Simulation summary

1. Sc₂CSb in No. 194, lattice fixed to that of Ti₂CSb: CHGNet 0.3.0 (machine-learned potential) (remark: without LO-TO splitting) highest-frequency Γ mode without LO–TO splitting 453 1/cm
2. In₄NAs₃ in No. 156, external pressure of 4.5 GPa: r2SCAN+SOC density of states N(E) averaged over approximately EF ± 0.2 eV 0.064 states/eV per atom
3. Ca₆GeO₈ in No. 225: HSE06 V/N 13.9 A^3/atom
4. NiV2O6 in C2/m: PBEsol computed band gap 0.55 eV